DFT results

| Crystal | Case | Functional | Remark | Result |
|---|---|---|---|---|
| Ag impurity at the (11-21) symmetric tilt boundary with [1-100] tilt axis in hexagonal close-packed Ru | area per solute atom of 0.84 nm² | r²SCAN | only its sign was checked against measurements; the host has moments that may be an artifact | Rice-Wang change in the work of separation per solute atom (negative if embrittling) (solute left where the cleavage finds it) -1.97 eV; change in the work of separation per area (solute left where the cleavage finds it) -0.38 J/m² |
| F_O defect in a-In-Ga-Zn-O with a cation ratio of In:Ga:Zn = 1:3:6 | O site with bonds of 1.85 Å to Ga, 1.96 and 2.05 Å to Zn and 2.63 Å to In before substitution | HSE06 | a learned potential made the glass; not checked against measurements; one site in one model | reaction energy of filling the O vacancy (negative if favourable) (from ½F2, charge 0 when empty and +1 when filled, Fermi level at the conduction band minimum) -4.14 eV; reaction energy of filling the O vacancy (negative if favourable) (from ½F2, charge +2 when empty and +1 when filled, Fermi level at the conduction band minimum) -4.13 eV |
| Ir(CH3C(O)CHC(CH2)O)(acac)2 adsorbed on Si-terminated IrSi(011) (axes b < a < c) | acac: acetylacetonate | rev-vdW-DF2 | - | longest C-O bond length within the adsorbate 1.46 Å |
| homogeneous gas reaction in which Ga(CH3)3 and SiH2Cl2 swap ligands to yield Ga(CH3)2Cl and SiH2ClCH3 | - | CCSD(T)//ωB97X-D3(BJ) | not checked against measurements; its basis overbinds saddles with such heavy atoms, so the barrier is probably too low | activation enthalpy at 298 K (from separated reactants, singlet path) 97.5 kJ/mol |